## Nb2CoAl3 (space group Cmmm)
LDA results
magnetic moment: 0.1 Bohr magnetons per atom

## FeCo2InN (space group P4/mmm, No. 123)
PBEsol results
magnetic moment: 0.6 Bohr magnetons per atom

## TlRuCrO6 (space group P312, No. 149)
PBEsol results
magnetic moment: 0.1 Bohr magnetons per atom

## Sc4ZrFe5 (space group P4/mmm, No. 123)
HSE06 results
magnetic moment: 0.9 Bohr magnetons per atom

## LiYbRhSb (space group F-43m, No. 216)
r²SCAN+rVV10 results
remark: 4f moments left out
magnetic moment: 0.0 Bohr magnetons per atom

## SrNi2O6 (space group P-31m, No. 162)
HSE06 results
magnetic moment: 0.2 Bohr magnetons per atom

## RuPtCoAl3 (space group P4mm, No. 99), biaxial ε_∥ = +3%, (001) plane
PBEsol results
magnetic moment: 0.1 Bohr magnetons per atom

## PtCo5Al6 (space group Cmmm, No. 65)
r2SCAN results
magnetic moment: 0.2 Bohr magnetons per atom